isolated neutral F–Pb diatomic system, b = 0 trajectory on the lowest electronic state found, as a function of relative translational energy by scalar-relativistic r2SCAN (remark: not checked against measurements; lacks spin-orbit coupling, which matters here) => distance of closest approach (at 1 eV) 1.548 Å, distance of closest approach (at 3 eV) 1.498 Å, distance of closest approach (at 10 eV) 1.382 Å, distance of closest approach (at 30 eV) 1.215 Å, distance of closest approach (at 100 eV) 0.977 Å
amorphous In-Ga-O with In:Ga = 1:2, O atom (bonded to 2 In and 2 Ga at 1.83 to 2.27 Å), no defects, quench #1 by r2SCAN with semicore states (remark: such values missed their lab check; a learned potential made the glass) => quadrupole coupling C_Q of ¹⁷O -1.62 MHz
argutite (germanium dioxide), mean over all directions by PBEsol (partly with r2SCAN force constants) + Boltzmann transport (3- and 4-phonon and isotope scattering) (remark: not checked against measurements) => lattice thermal conductivity at 300 K (free paths limited by boundaries to 20 nm) 13.9 W/(m K), lattice thermal conductivity at 300 K (free paths limited by boundaries to 100 nm) 25.2 W/(m K), lattice thermal conductivity at 300 K (free paths limited by boundaries to 1000 nm) 37.7 W/(m K)
Cu₂O(100) (native Cu oxide model, 5.6 bridging OH/nm²) vs. a-SiO₂ (4.1 OH/nm²), initial uptake of tetrakis(ethylmethylamido)hafnium with no inhibitor, p_precursor = 10 Pa by transition-state theory on optB88-vdW//r2SCAN+rVV10 (no better than guessing on published processes) (remark: r2SCAN+rVV10 missed its lab check on sticking probabilities; first steps on ideal surfaces, not a film's selectivity; one patch of a glass that a learned potential made; the slab has a lower form; this approach missed its lab check on selectivity; uptake on SiO2 may be too high; uptake on oxidised Cu may be too high) => log10 of the uptake rate on oxidised Cu over that on SiO2 (150 °C) 0.0, log10 of the uptake rate on oxidised Cu over that on SiO2 (250 °C) 0.0, log10 of the uptake rate on oxidised Cu over that on SiO2 (350 °C) 0.0
WOF₄(a) + BH₂(a) → WOF₃(a) + BH₂F(a) on a W(110) surface by harmonic transition-state theory on RPBE//rev-vdW-DF2 => log10 of the forward rate constant in s⁻¹ (200 °C, per site at unit coverages) 3.0, log10 of the forward rate constant in s⁻¹ (300 °C, per site at unit coverages) 4.6, log10 of the forward rate constant in s⁻¹ (400 °C, per site at unit coverages) 5.8, log10 of the backward rate constant in s⁻¹ (300 °C, per site at unit coverages) -0.9
Ru adatom on freestanding pristine 1H-WSe₂ monolayer, biaxially stretched by 4% by RPBE on r2SCAN+rVV10 geometries (remark: the same calculation in r2SCAN+rVV10 missed its lab check) => binding energy (at its deepest site, against the free atom, positive if bound) 2.39 eV, energy relative to the free atom (at the transition state for passing through) -1.41 eV
clean Ru(0001) surface, Cl atom (bonded to Nb) of intact adsorbed NbCl5, adsorbed at a surface density of 0.99 × 10¹⁴ per cm² by RPBE ΔSCF on r2SCAN+rVV10 geometries (remark: its lab check passed, but had no case like this; a charge-transfer final state, so the main line may lie higher) => core-level Cl 2p3/2 binding energy (from the Fermi level, calibrated to one measured line) 197.51 eV
aluminum antimonide (AlSb), indium substitutional on aluminum, charge state q = 0 by r2SCAN + T-matrix (remark: not checked against measurements) => resonant phonon-scattering frequency 1.5 THz
gaseous HfF3(NH3)⁻, singlet, anion of: amminetrifluorohafnium by ωB97X-D3(BJ) => zero-point energy 1.145 eV, lowest harmonic wavenumber 64 cm-1, highest harmonic wavenumber 3638 cm-1
bare alpha-Al₂O₃(0001), ligand transfer O* + Hacac → O-H* + acac*, which hands acac to a top Al atom (originally bonded to 3 O), in-plane supercell area: 1.37 nm2 by rev-vdW-DF2//r2SCAN+rVV10 (remark: not checked against measurements) => adsorption energy before reaction (negative if bound) -1.85 eV, reaction energy (from the separated reactants to the product) -2.83 eV
wurtzite GaN with La on 8.33% of the cation sites, (0001) film at -1% biaxial strain, one quasi-random Ga44La4N48 cell by r2SCAN+rVV10 => effective coordination number of Ga 4.0, mean bond length of Ga 1.947 Å, effective coordination number of La 4.0, mean bond length of La 2.314 Å, effective coordination number of N 3.8, mean bond length of N 1.952 Å
amorphous Ga-Zn-O with Ga:Zn = 1:1, Ga atom (neighbours O at 1.83, 1.84 and 1.96 Å; nearest metal Zn at 3.01 Å; 1.69 Å from the defect) with the most spin in its sphere at an O vacancy (charge +1; the missing O was bonded to 1 Ga and 2 Zn; nearest metals Ga at 1.7 Å, Zn at 2.0 Å, Zn at 2.1 Å, Zn at 2.9 Å and Zn at 3.8 Å) by HSE06 on r2SCAN geometries (remark: not checked against measurements; a learned potential made the glass; this method's Ga and In couplings were 30 to 70% too small in two measured radicals; the isotropic part lacks core polarization; this form is never the stable one in HSE06) => isotropic ⁶⁹Ga hyperfine coupling 2324 MHz, principal ⁶⁹Ga hyperfine value (smallest in size) 2246 MHz, principal ⁶⁹Ga hyperfine value (middle in size) 2248 MHz, principal ⁶⁹Ga hyperfine value (largest in size) 2476 MHz
a free-standing (001) film of 6 cation layers cut from monoclinic (P21/c) Hf0.5Zr0.5O2, Hf and Zr in alternate planes, with 2 H2O taken up on each face per 27 Å² cell by r2SCAN+rVV10 (remark: not checked against measurements; sensitive to the arrangement of H) => change from the bulk in the spacing between cation layers 1 and 2 (counted from the face with the higher vacuum level) 1.1 %, change from the bulk in the spacing between cation layers 2 and 3 (counted from the face with the higher vacuum level) 0.1 %, change from the bulk in the spacing between cation layers 3 and 4 (counted from the face with the higher vacuum level) 0.2 %, change from the bulk in the spacing between cation layers 4 and 5 (counted from the face with the higher vacuum level) 0.0 %, change from the bulk in the spacing between cation layers 5 and 6 (counted from the face with the higher vacuum level) 0.9 %
D022 HfGa3 in I4/mmm, averaged over orientations, single crystal with fully diffuse surfaces by r2SCAN + a Boltzmann size-effect model (remark: not checked against measurements; its bulk resistivity comes from a calculation that missed its lab check) => square-wire resistivity at 295 K (5 nm wide) 40.5 μΩ cm, square-wire resistivity at 295 K (10 nm wide) 25.8 μΩ cm, square-wire resistivity at 295 K (20 nm wide) 18.4 μΩ cm, square-wire resistivity at 295 K (50 nm wide) 14.0 μΩ cm
Si in Fd-3m, in shear on (001) along [100], other stresses relaxed by DFT-r2SCAN => distance between the Si-Si neighbours that the load stretches most (at 0% shear strain) 2.356 Å, distance between the Si-Si neighbours that the load stretches most (at 1.4% shear strain) 2.361 Å, distance between the Si-Si neighbours that the load stretches most (at 3.5% shear strain) 2.370 Å, distance between the Si-Si neighbours that the load stretches most (at 7% shear strain) 2.385 Å, distance between the Si-Si neighbours that the load stretches most (at 10.5% shear strain) 2.400 Å, distance between the Si-Si neighbours that the load stretches most (at 14% shear strain) 2.411 Å
an isolated pair of neutral O and Cl atoms, lowest electronic state found, classical scattering by the repulsive part of the potential, O striking Cl at rest, by laboratory energy by scalar-relativistic r2SCAN (remark: not checked against measurements) => nuclear stopping cross section (at 145 eV) 125 eV Å², nuclear stopping cross section (at 435 eV) 223 eV Å², nuclear stopping cross section (at 1451 eV) 314 eV Å², nuclear stopping cross section (at 4354 eV) 374 eV Å²
reaction iPr-dad* → CH3CH(CH2)NCHCHNCH(CH3)CH3* + H* on Ni-terminated δ-Ni2Si(100) (axes b < a < c), iPr-dad: 1,4-diisopropyl-1,4-diazabutadiene by r2SCAN+rVV10//rev-vdW-DF2 (remark: the same calculation in rev-vdW-DF2 missed its lab check) => activation barrier from the adsorbed reactant 1.36 eV, energy of the transition state relative to the gas-phase reactant -1.76 eV
Si-Si scission by HF(aq) (Si model cluster: SiH(SiH₃)₂-SiH₃), explicit solvation by 3 extra waters, 1 molar etchant, direct channel, not via an adduct by PBE0-D3(BJ)/SMD//B3LYP-D4 (remark: this method missed its lab check) => Gibbs energy of the reactant complex relative to the separated reactants (25 °C) 31.0 kJ/mol, Gibbs energy of the transition state relative to the separated reactants (Si-F forms, Si-Si breaks and 3 H transfers, 25 °C) 125.9 kJ/mol, Gibbs energy of the product complex relative to the separated reactants (25 °C) -7.0 kJ/mol
reaction cyclo[CH2CHCHCHCHCH]* → C6H6* + H* on Si-terminated tetragonal MoSi2(112) by RPBE//rev-vdW-DF2 => activation barrier from the adsorbed reactant 0.56 eV
Al substituting for one Sc atom at a depth of 4.8 Å in Sc-terminated ScSi(010), axes c < a < b by RPBE on rescaled rev-vdW-DF2 geometries (remark: the same calculation in rev-vdW-DF2 missed its lab check on pure metals; run without spin, though it may be magnetic) => substitution energy (Al taken from solid Al, Sc returned to solid Sc) 2.38 eV
isolated neutral He–S diatomic system, b = 0 trajectory on the lowest electronic state found, as a function of relative translational energy by scalar-relativistic Hartree-Fock (remark: not checked against measurements) => distance of closest approach (at 1000 eV) 0.1764 Å, distance of closest approach (at 3000 eV) 0.0893 Å
amorphous form of InGaZnO₄, O atom (bonded to 1 In and 3 Zn; 3.28 Å from the defect) at an O vacancy holding one H (charge +1; as H on metal; the missing O was bonded to 3 In and 1 Zn; nearest metals Zn at 1.8 Å, In at 2.1 Å, In at 2.4 Å, In at 2.5 Å and Ga at 3.6 Å) by LAK on r2SCAN geometries (remark: such values missed their lab check; a learned potential made the glass) => quadrupole coupling C_Q of ¹⁷O 2.90 MHz
loss of H⁺ from [Ga(C₂H₆O₇P₂)(H₂O)₄]⁺ to give [Ga(C₂H₆O₇P₂)(OH)(H₂O)₃] in water, ligand, in any protonation state: 1-hydroxyethane-1,1-diphosphonate by r2SCAN-D4/SMD//B3LYP-D4 with no outer waters and a literature proton hydration energy (remark: the same calculation in ωB97M-V/SMD missed its lab check; the method's mean absolute error on like measurements is 4.0 log units) => pKa at 25 °C 1.6
gas-phase dissociation CoCp(PH3)⁺ → CoCp⁺ + PH3 by ωB97M-V//ωB97X-D3(BJ) (remark: not checked against measurements) => dissociation energy at 0 K 1.85 eV